Computed values

We ran r²SCAN+D3(BJ) on AlGa2NAs2 (space group P-3m1, #164) (remark: doubtful: it includes the strain energy of another functional's geometry) and found that its E_f is 0.07 eV/atom. We ran SevenNet-l3i5 (machine-learned potential) on Ag6AuCu3 (space group C2, #5) and found that its E_f is 0.06 eV/atom. When SnHgCu2Te4 (space group Aem2, #39) is calculated with LDA (remark: doubtful: it includes the strain energy of another functional's geometry), the E_f is -0.09 eV/atom. We ran rev-vdW-DF2 on Ge3Ga2Se3Te3 (space group R3m, #160) and found that its E_f is -0.24 eV/atom. When ordered Fe2CoSn0.25Ge0.75 (space group P-43m, #215) is calculated with SevenNet-l3i5 (machine-learned potential), the E_f is -0.13 eV/atom. When Sc2H2FBr3 (space group P3m1, #156) is calculated with LDA (remark: doubtful: it includes the strain energy of another functional's geometry), the E_f is -2.07 eV/atom. We ran PBEsol on AlGaPd2Sr (space group I-4m2, #119) and found that its E_f is -0.68 eV/atom. We ran r²SCAN on PdCs2S2 (space group Cmc2_1, #36) and found that its E_f is -1.04 eV/atom.